Simulation summary

When rutile TiO2 (P42/mnm) is calculated with HSE03 (remark: doubtful: it includes the strain energy of another functional's geometry), the ΔE (vs. Pbcn phase) is 1.42 meV per atom.
When anatase-type SnO2 (I41/amd) is calculated with revPBE0 (remark: doubtful: it includes the strain energy of another functional's geometry), the ΔE (vs. Pbcn phase) is 36.54 meV per atom.